Simulation summary

Calculations on AgBiBr6CsRb in #99 with GGA-PBEsol (remark: doubtful: the cell and its end members may not have kept one structure) yield an energy of mixing from Cs2AgBiBr6 and Rb2AgBiBr6 in the P4/mmm structure of -0.861 meV/atom.